clean W(110), reaction nPrCOOH → C4H7O2* + H* (by C-H scission; nPrCOOH = butanoic acid), 1.13 nm² cell, gas at 10 Pa; transition-state theory on optB88-vdW//r²SCAN+rVV10 (remark: r2SCAN+rVV10 missed its lab check on sticking probabilities; the adsorbed molecule has a nearly broken bond); Ea(from adsorbed state, 250 °C) in the Arrhenius rate law: 0.62 eV; decadic logarithm of the rate coefficient in s⁻¹ for reaction out of the adsorbed state at 250 °C: 7.4
amorphous Al2O3 film surface with an areal OH density of 7.2/nm², reaction O-H* + B2H6 → O-B2H5* + H2, 1.11 nm² cell, gas at 10 Pa; transition-state theory on HSE06-D3(BJ)//r²SCAN+rVV10 (remark: r2SCAN+rVV10 missed its lab check on sticking probabilities; a higher saddle may lie on the way; includes a surface proton's move; one patch of a glass that a learned potential made; other bonds change too; the slab has a lower form); Ea(from adsorbed state, 250 °C) in the Arrhenius rate law: 0.77 eV; decadic logarithm of the rate coefficient in s⁻¹ for reaction out of the adsorbed state at 250 °C: 4.3